{"formula": "rhombohedral As4 Cd1 Ga4 S1", "sg": "R3m, rhombohedral", "xc": "r2SCAN", "bulk elastic modulus [GPa]": 70}
{"formula": "orthorhombic Ni₃O₄ (nickel oxide)", "sg": "Cmmm, orthorhombic", "xc": "r²SCAN+U", "net spin moment [Bohr magnetons per atom]": 0.00}
{"formula": "triclinic Rb2 Sb2 Te5", "sg": "P1̄, triclinic", "xc": "r²SCAN+rVV10", "modulus of elasticity in shear [GPa]": 7, "Young's modulus (Y) [GPa]": 17}
{"formula": "NbFeAl", "sg": "Amm2", "xc": "r2SCAN", "maximum local magnetic moment [μB]": 2.43, "net magnetization [T]": 0.26, "magnitude of the spin polarization at the Fermi level [%]": 25, "lowest energy among non-FM spin configurations, referenced to FM [meV per magnetic atom]": -37}
{"formula": "Ca3MoO6", "sg": "R-3", "xc": "r2SCAN", "net spin moment [Bohr magnetons per atom]": 0.00}
{"formula": "hexagonal Cs₃NbCl₈ (cesium niobium chloride)", "sg": "P6₃mc, hexagonal", "xc": "r²SCAN with spin-orbit coupling", "r2SCAN spin splitting at the conduction band minimum [meV]": 0.000, "CBM k-linear spin-splitting strength (r2SCAN+SOC) [eV Å]": 0.00, "Rashba character of the spin texture around the conduction band minimum in r²SCAN [%]": 0.00, "valence-band-edge valley splitting calculated with r²SCAN [meV]": 0.000}
{"formula": "monoclinic O10 Sc2 Se2 Te1", "sg": "P2₁/c, monoclinic", "xc": "r²SCAN+rVV10", "modulus of elasticity in shear [GPa]": 29, "Young's modulus (Y) [GPa]": 71}
{"formula": "orthorhombic PdCr₂O₆ (palladium chromium oxide)", "sg": "Pnnm, orthorhombic", "xc": "r²SCAN+U", "mass per unit volume [g/cm^3]": 5.50, "signed distance to the hull of all other phases (positive above) [meV/atom]": 54}
{"formula": "monoclinic NaMn₁₆O₃₂ (sodium manganese oxide)", "sg": "Pm, monoclinic", "xc": "r²SCAN+U", "volume per atom [Å³/atom]": 11.1}
{"formula": "monoclinic Cs₂Ba₂O₃ (cesium barium oxide)", "sg": "P2₁/c, monoclinic", "xc": "diffusion Monte Carlo on cohesion (with LDA's fixed nodes, against r²SCAN)", "diffusion Monte Carlo correction to the cohesive energy [eV/atom]": -0.17}
{"formula": "LaCu2O4", "sg": "C2/c", "xc": "r²SCAN+U", "mass per unit volume [g/cm^3]": 6.49, "signed distance to the hull of all other phases (positive above) [meV/atom]": -21}
{"formula": "KBePO4", "sg": "Pna21", "case": "(100) surface", "xc": "r2SCAN", "surface energy per unit area [J/m^2]": 0.57}
{"formula": "orthorhombic Ti-Cr-Mn compound TiCrMn", "sg": "Amm2, orthorhombic", "case": "(011) face", "xc": "r2SCAN", "surface energy per unit area [J/m^2]": 2.20}
{"formula": "monoclinic Cd1 Cu2 Ge1 S1 Se3", "sg": "Cm, monoclinic", "xc": "r²SCAN+rVV10", "modulus of elasticity in shear [GPa]": 25, "Young's modulus (Y) [GPa]": 68}
{"formula": "theta-alumina", "xc": "r2SCAN", "computed direct gap Eg^dir [eV]": 5.85, "measured": "Al2O3 (α (sapphire), R-3c): band gap 8.8 eV"}
{"formula": "BaBi6V4O20", "sg": "P-1", "case": "(-111) surface", "xc": "r2SCAN", "surface energy per unit area [J/m^2]": 0.52}